First-principles data

- fluorinated monoclinic HfO2(001), with 7.6 bridging F per nm², F atom (in F5Mo; bonded to Mo, and to Hf of the surface) of reacted MoF6 (split into F5Mo (on Hf and O) and F (on Hf)), coverage 0.95 per nm²: r2SCAN ΔSCF on r2SCAN+rVV10 geometries (remark: its lab check passed, but had no case like this; one of several forms of this termination; the surface is metastable, as it has a lower form; other products may be lower) F 1s core ionization energy (relative to the vacuum level of the surface with no adsorbate, calibrated using one experimental peak) 691.72 eV
- reaction H3PO4 + Sn(OH)3(OSnF3) → SnF3(OP(O)(OH)2) + Sn(OH)4 in aqueous solution, 1 mol dm⁻³ in pure water, undissociated forms, no explicit solvent: ωB97M-V/C-PCM//B3LYP-D4 (remark: checked against only a few measurements) reaction Gibbs energy Δ_rG at 25 °C 13.1 kJ/mol
- HfO2 on InGa3Zn2O8 (both amorphous), Ga atom (bonded to 4 O at 1.84 to 1.90 Å; 2.0 Å from the defect's centre; 1.8 Å into the amorphous InGa3Zn2O8 from the interface) at C on O's site with added H (charge +7; 2.9 Å into the amorphous InGa3Zn2O8 from the interface) in a stack: HSE06 ΔSCF (remark: atoms' shifts narrowly missed their lab check; one small model of the interface; includes a wider rearrangement of the stack; an unsure alignment; atoms move off their sites) defect-induced shift in the Ga 2p binding energy of the same atom 1.64 eV
- YAl3N4 (yttrium aluminum nitride) in Cm, substitutional Pt impurity at the Y site, chemically ordered alloy: r2SCAN with HSE06 band edges (remark: such peaks were too low in GaN) photoluminescence peak energy for radiative recombination of a conduction-band electron with the defect in charge state +1 1.42 eV
- surface reaction HI* + O* → OH* + I* on the Si-terminated Mo5Si3(110) surface: harmonic transition-state theory on r2SCAN+rVV10//rev-vdW-DF2 (remark: the same calculation in rev-vdW-DF2 missed its lab check on barriers) base-10 logarithm of the per-site forward rate constant in s⁻¹ at 200 °C and unit coverages 10.1, base-10 logarithm of the per-site forward rate constant in s⁻¹ at 300 °C and unit coverages 10.5, base-10 logarithm of the per-site forward rate constant in s⁻¹ at 400 °C and unit coverages 10.9, 300 °C reverse rate constant per site at unit coverages, log10(k/s⁻¹) -0.1
- MoO2Cl2 on Al/Mo(110) at an Al precoverage of 14.3 atoms/nm², 1.12 nm² surface supercell: rev-vdW-DF2 (remark: it may split as it lands) net QTAIM charge on the adsorbate -3.82 e, ΔWF on adsorption 0.03 eV, highest adsorbate normal-mode frequency (harmonic approximation) 590 1/cm
- SiI3OCH(CH3)2* → SiI2OCH(CH3)2* + I* on the Si/Ti-terminated C54-TiSi2(131) surface (lattice parameters a < b < c): harmonic transition-state theory on r2SCAN+rVV10//rev-vdW-DF2 (remark: the same calculation in rev-vdW-DF2 missed its lab check on barriers; it probably has a faster way to split) 300 °C reverse rate constant per site at unit coverages, log10(k/s⁻¹) 0.7, reactive sticking coefficient at 300 °C (log10) 0.0
- NbC (niobium carbide) in Fm-3m, interstitial In atom: RPBE on r2SCAN geometries (remark: not checked against measurements; the ideal crystal is unstable in this method; it pushes an atom of C off its site) In defect formation energy (reference: elemental bulk In) 10.77 eV
- hydroxylated monoclinic ZrO2(-111), with 4.5 bridging OH per nm², O atom (bonded to C) of intact adsorbed CO, coverage 0.75 per nm²: HSE06 ΔSCF on r2SCAN+rVV10 geometries (remark: not checked against measurements; less sure, as electrons probably drifted into a level that the hole pulls down) O 1s core-level shift (CLS) from the line of O bound to C in gas-phase CO -2.01 eV
- α-Al2O3 in R-3c, Ge on Al's site next to interstitial O, charge 0, spin 1/2, about C1 symmetry, nucleus: Al with 6 O at 1.82 to 2.13 Å, 1.85 Å from the atom with the most spin: r2SCAN on HSE06 geometries (remark: this charge is never the stable one; the isotropic part lacks core polarization) ²⁷Al Fermi contact coupling A_iso -14.4 MHz, ²⁷Al anisotropic hyperfine constant b (A∥ = a + 2b) 0.75 MHz
- Si-H bond scission in SiH2(NH2)-H by HF2⁻ in aqueous solution, as a model of hydrogen-rich nitride or polysilazane, 3 added explicit waters, c(etchant) = 1 mol/L, associative path instead of the lowest path located: DLPNO-CCSD(T)/CBS//B3LYP-D4 plus ωB97M-V/SMD solvation (remark: this method missed its lab check) ΔG‡(25 °C, largest rise from reactants or any earlier minimum) 77.1 kJ/mol
- second transition state in the aqueous cleavage of the Ti-O bond of Ti(OH)3-OTi(OH)3 (a cluster model of TiO2) by HO2⁻ (keeping its O-O bond), 3 further explicit waters, etchant at 1 mol/L, a path on which the metal first binds the new group; at this point: H transfer: B3LYP-D4/C-PCM imaginary frequency (absolute value) 622 1/cm